We ran hybrid DFT (HSE06) on a (010)-oriented surface of CaMnF6 (space group C2/m) (14.3 Å thick layer) and found that its IP is 9.72 eV.
When a (100)-oriented surface of MgAg2TiSe4 (space group I-4) (11.8 Å thick layer) is calculated with HISS, the IP is 6.82 eV.
We ran rVV10 on a nanosheet of Hf2SnS5Se (space group Cm) (2 layers thick) (remark: doubtful) and found that its IP is 6.40 eV.
When Hf substituting for Zr in a sheet of ZrSe2I2 (25% Hf) is calculated with DFT (PBEsol), the IP is 5.76 eV.
When a (111)-oriented surface of Na2PdH6 (space group Fm-3m) (4.2 Å thick layer) is calculated with DFT (r2SCAN), the IP is 5.92 eV.
We ran DFT (r2SCAN) on a sheet of kermesite (Sb2OS2) (space group P-1) (1 layer) and found that its IP is 5.53 eV.
We ran HSEsol on the (100) surface of RbGdTe4 (space group P4/nbm) (6.8 Å film) and found that its IP is 5.31 eV.
We ran DFT (PBEsol) on a (010)-oriented surface of orthorhombic BeSiN2 (space group Pna21) (5.7 Å thick layer) and found that its IP is 6.64 eV.
When a (100)-oriented surface of Cu2SiS3 (space group Imm2) (10.9 Å thick layer) is calculated with r²SCAN+D4, the IP is 5.42 eV.
We ran DFT (PBEsol) on a (100)-oriented surface of Cs2PbBr4 (space group C2/m) (18.7 Å thick layer) and found that its IP is 5.29 eV.
When a (100)-oriented surface of CuSn2GaO4 (space group C2/m) (5.6 Å thick layer) is calculated with HISS, the IP is 5.72 eV.
We ran mBEEF on a nanosheet of HgTeCl (space group P-1) (3 layers thick) and found that its IP is 5.71 eV.